Compound  Case  Theory  Remark  Result
Hf(NH3)F3* dissociation to Hf(NH3)F2* + F* on the HfN(100) surface exposing both Hf and N  -  rev-vdW-DF2  this method missed its lab check  activation energy from the adsorbed reactant 0.71 eV
the reaction MoO2(acac)2* → MoO(acac)2* + O* on Mo(110) precovered with 4.6 H per nm²  1.75 nm² cell, acac: acetylacetonate  r2SCAN+rVV10//rev-vdW-DF2  the same calculation in rev-vdW-DF2 missed its lab check on clean surfaces' barriers; an adsorbed state may be short-lived  activation energy from the adsorbed reactant 0.27 eV
reaction Rh(cod)(Cp)* → Rh(cyclo[CCHCHCHCH])(cod)* + H* on Rh(111) precovered with 7.6 CO per nm²  1.57 nm² cell, cod: 1,5-cyclooctadiene  r2SCAN+rVV10//rev-vdW-DF2  the same calculation in rev-vdW-DF2 missed its lab check on clean surfaces' barriers; the slab's lower magnetic state isn't used  activation energy from the adsorbed reactant 1.00 eV; transition-state destabilisation relative to the clean surface, both energies referenced to the gas (positive = less stable) -0.55 eV
the reaction Zr(cyclo[C(CH2)CHCHCHCH])(CH3O)(MeCp)(CH3)* → Zr(CH3O)(MeCp)(CH3)* + cyclo[C(CH2)CHCHCHCH]* on Si-terminated ZrSi2(021) (axes c < a < b)  -  optB88-vdW//rev-vdW-DF2  the same calculation in rev-vdW-DF2 missed its lab check  activation energy from the adsorbed reactant 1.43 eV
Ir(CH2CHCH2)3* → Ir(CH2CHCH2)2(CH2CCH2)* + H* on Ir(111) precovered with 1.9 CH2CHCH2/nm²  1.61 nm² cell  r2SCAN+rVV10//rev-vdW-DF2  the same calculation in rev-vdW-DF2 missed its lab check on clean surfaces' barriers  activation energy from the adsorbed reactant 0.31 eV
elementary step CCHCHC(O)CCHCHC* + * → CCHCHCO* + CCHCHC* on Pt(111)  -  rev-vdW-DF2  this method missed its lab check  activation energy from the adsorbed reactant 0.88 eV
reaction Ni(iPr-amd)2* → Ni(CH3CH(CH2)NC(CH3)NCH(CH3)CH3)(iPr-amd)* + H* on Al/Ni-terminated NiAl(110) precovered with 3.0 C2H5 per nm²  1.64 nm² cell, iPr-amd: N,N'-diisopropylacetamidinate  optB88-vdW//rev-vdW-DF2  the same calculation in rev-vdW-DF2 missed its lab check on clean surfaces' barriers; the surface itself rearranges  activation energy from the adsorbed reactant 1.57 eV
decomposition of SiH3N(CH3)2* to SiH2N(CH3)2* + H* over silicon-terminated TaSi2(10-12) with preadsorbed tantalum (17.7 atoms/nm²)  1.53 nm² cell  rev-vdW-DF2  this method missed its lab check on clean surfaces' barriers; an adsorbed state may be short-lived; it may split as it lands; the layer has a lower arrangement that the search missed  activation energy from the adsorbed reactant 0.16 eV
reaction Cu(hfac)(cod)* → Cu(CF3C(O)CC(CF3)O)(cod)* + H* on Al/Cu-terminated θ-CuAl2(101)  cod: 1,5-cyclooctadiene, hfac: hexafluoroacetylacetonate  rev-vdW-DF2  this method missed its lab check; the surface itself rearranges; the barrier may be too low, as DFT didn't follow the whole path; a much lower path may exist; it probably has a faster way to split  activation energy from the adsorbed reactant 1.94 eV; energy of the activated complex relative to the reactant in the gas phase -0.48 eV
CHNH2(ads) → NH2(ads) + CH(ads) on Al-terminated ZrAl3-type ZrAl3(110)  -  r2SCAN+rVV10//rev-vdW-DF2  the same calculation in rev-vdW-DF2 missed its lab check  activation energy from the adsorbed reactant 0.78 eV
the reaction cyclo[CH(O)CHCHCHCHCH]* → cyclo[CCHCH(O)CHCHCH]* + H* on W(110)  -  optB88-vdW//rev-vdW-DF2  the same calculation in rev-vdW-DF2 missed its lab check  activation energy from the adsorbed reactant 0.70 eV
reaction Ni(CH2CHCH2)(Cp)* → Ni(CH2CHCH)(Cp)* + H* on Ni-terminated δ-Ni2Si(100) (axes b < a < c) precovered with 5.7 CH3 per nm²  1.05 nm² cell  RPBE//rev-vdW-DF2  the layer rearranges into a higher form than its reference, and a lower one may exist; the reactant is unbound in this method, so this means little  activation energy from the adsorbed reactant 1.73 eV
CH3OH* → CH3O* + H* on Ru(0001) with 3.1 Me-amd per nm²  1.59 nm² cell, Me-amd: N,N'-dimethylacetamidinate  rev-vdW-DF2  this method missed its lab check on clean surfaces' barriers  activation energy from the adsorbed reactant 0.69 eV; transition-state energy relative to the separately adsorbed products 1.08 eV; energy of the activated complex relative to the reactant in the gas phase 0.40 eV
reaction Ti(CH3)2(Cp)* → Ti(CH3)2* + (Cp)* on Si/Ti-terminated Ti5Si3(0001)  -  optB88-vdW//rev-vdW-DF2  the same calculation in rev-vdW-DF2 missed its lab check; the program warned about an electronic state; the saddle has no imaginary mode on a rigid slab; the barrier may be far too high, as the path may not begin at the reactant's lowest pose; an earlier saddle may be higher  activation energy from the adsorbed reactant 0.63 eV
cleavage of the ring–SiI2 bond in cyclo[C(CH2CH3)(SiI2)CHCHCHCH]*, giving (EtCp)* and SiI2*, on the (010) face of NiSi terminated by Ni/Si (axes b < a < c)  -  rev-vdW-DF2  this method missed its lab check; a lower path, on which other bonds change too, may exist; only an estimate, as no saddle converged  activation energy from the adsorbed reactant 1.25 eV
reaction Si3H8* → SiH3SiH2* + SiH3* on Si-terminated C54-TiSi2(111) precovered with 3.7 N(CH3)2 per nm²  1.36 nm² cell  rev-vdW-DF2  this method missed its lab check on clean surfaces' barriers; an adsorbed state may be short-lived; it may split as it lands; the layer rearranges into a higher form than its reference, and a lower one may exist; a lower path, on which other bonds change too, may exist  activation energy from the adsorbed reactant 1.29 eV